Compound  Symmetry  System  Functional  Result
InP  -  sodium interstitial  the study of a defect (r2SCAN, against HSE06's band edges)  defect formation energy for a midgap Fermi level, minimized over the allowed atomic chemical potentials 0.47 eV
CdZn3Se4  P-43m  Tl on Cd's site  the study of a defect (r2SCAN, against HSE06's band edges, with one trapped carrier's self-interaction removed)  defect formation energy for a midgap Fermi level, minimized over the allowed atomic chemical potentials 0.35 eV
AlN  -  palladium substituting for aluminum  the study of a defect (r2SCAN, against HSE06's band edges)  defect formation energy for a midgap Fermi level, minimized over the allowed atomic chemical potentials 5.30 eV; defect luminescence band maximum 2.26 eV; classical carrier capture barrier ΔE<sub>b</sub> 2.32 eV